Ge3Si3N8 (Pm, No. 6), +0.75% biaxial strain in the (001) plane
functional: PBEsol
longest distance from Ge to its first shell of neighbours: 1.868 Å
strain normal to the (001) plane: -0.582 %

Si5GeN8 (Pm), +3% biaxial strain in the (001) plane
functional: r2SCAN
longest distance from Ge to its first shell of neighbours: 1.853 Å
strain normal to the (001) plane: -2.158 %

TiGe2O6 (C2), +3% uniaxial strain along [001]
functional: PBEsol
longest distance from Ge to its first shell of neighbours: 1.762 Å
mean transverse strain: -0.430 %

Pb3GeSn2 (Imm2, No. 44)
functional: PBE
longest distance from Ge to its first shell of neighbours: 2.836 Å